DFT results

GaAl2N2P in P3m1, -2.25% uniaxial strain along [11-20], other dimensions held; r²SCAN (remark: doubtful); orientationally averaged unscreened plasma frequency 1.727 eV
La3YO in Pm-3m, on the lattice of La3InO; GGA-PBEsol; orientationally averaged unscreened plasma frequency 4.413 eV; (ρλ)_avg over directions 12.24 10⁻¹⁶ Ω m²
KHg2-type SrAl2; GGA-PBEsol (remark: doubtful); orientationally averaged unscreened plasma frequency 2.687 eV
BaSr2Ca3 in P4/mmm; GGA-PBEsol (remark: doubtful); orientationally averaged unscreened plasma frequency 1.739 eV; bare in-plane plasma frequency ωp,ab 1.778 eV; basal-plane ρλ 32.46 10⁻¹⁶ Ω m²
ScTiCo4 in F-43m, in the ScHfCo4 lattice; r²SCAN (remark: doubtful: two programs disagree under PBEsol); orientationally averaged unscreened plasma frequency 3.763 eV; (ρλ)_avg over directions 11.03 10⁻¹⁶ Ω m²
LuZnAl in Imma, in the LaZnAl lattice; GGA-PBEsol; orientationally averaged unscreened plasma frequency 5.014 eV; (ρλ)_avg over directions 12.09 10⁻¹⁶ Ω m²
ScZrSi4 in F-43m; GGA-PBEsol; orientationally averaged unscreened plasma frequency 5.286 eV; (ρλ)_avg over directions 9.327 10⁻¹⁶ Ω m²; Hill-averaged Poisson ratio 0.482; vL (polycrystal) 5.357 km/s; aggregate shear-wave velocity VS 1.006 km/s; Debye temperature ΘD from the average sound velocity 138.5 K
YZnP in P-6m2, in the YCuP lattice; optPBE-vdW (remark: doubtful); orientationally averaged unscreened plasma frequency 1.775 eV; bare in-plane plasma frequency ωp,ab 1.895 eV; c-axis Drude plasma frequency 1.507 eV; bulk resistivity × MFP, c direction 85.50 10⁻¹⁶ Ω m²
HfNbCu in P4/nmm; r²SCAN (remark: doubtful); orientationally averaged unscreened plasma frequency 5.314 eV; bare in-plane plasma frequency ωp,ab 5.995 eV
HfPdTe4 in P-3m1; r²SCAN (remark: doubtful); orientationally averaged unscreened plasma frequency 1.584 eV; bare in-plane plasma frequency ωp,ab 1.571 eV; c-axis Drude plasma frequency 1.609 eV
Sc3Ru2Ir in P4/mmm; GGA-PBEsol (remark: doubtful); orientationally averaged unscreened plasma frequency 6.525 eV; bare in-plane plasma frequency ωp,ab 6.572 eV
Cu4AlSn in F-43m; r²SCAN; orientationally averaged unscreened plasma frequency 6.338 eV; (ρλ)_avg over directions 12.30 10⁻¹⁶ Ω m²
BaMg4La in F-43m; GGA-PBEsol; orientationally averaged unscreened plasma frequency 2.988 eV; (ρλ)_avg over directions 19.87 10⁻¹⁶ Ω m²; Hill-averaged Poisson ratio 0.275; vL (polycrystal) 3.824 km/s; aggregate shear-wave velocity VS 2.131 km/s; Debye temperature ΘD from the average sound velocity 228.2 K
TiPtCu4 in F-43m; GGA-PBEsol (remark: doubtful: two programs disagree under PBEsol); orientationally averaged unscreened plasma frequency 2.231 eV; (ρλ)_avg over directions 34.53 10⁻¹⁶ Ω m²
Y4O in Pm-3m, in the La4O lattice; GGA-PBEsol; orientationally averaged unscreened plasma frequency 3.417 eV; (ρλ)_avg over directions 12.05 10⁻¹⁶ Ω m²
antiperovskite La3InO; GGA-PBEsol; orientationally averaged unscreened plasma frequency 3.933 eV; (ρλ)_avg over directions 17.23 10⁻¹⁶ Ω m²; Hill-averaged Poisson ratio 0.271; vL (polycrystal) 4.183 km/s; aggregate shear-wave velocity VS 2.346 km/s; Debye temperature ΘD from the average sound velocity 265.2 K